{"compound": "substitutional Zn at the In site with added H near the interface between amorphous Al2O3 and bixbyite In2O3(001)", "system": "3.9 Å into the bixbyite In2O3 from interface 1", "method": "HISS", "remark": "one site in one model; shallow levels aren't counted", "most stable charge state for EF at the bixbyite In2O3 VBM [e]": 2, "thermodynamically stable charge state q at EF = Ec of bixbyite In2O3 [e]": 0.00}